WInO4 [Pnma], compare: mixture | RPBE | RPBE equilibrium volume 20.72 Å^3/atom | ΔEf (RPBE) -1.822 eV/atom
AgBa2AsTe [P6_3/mmc] | HSE06 | calculated VBM–CBM gap 1.17 eV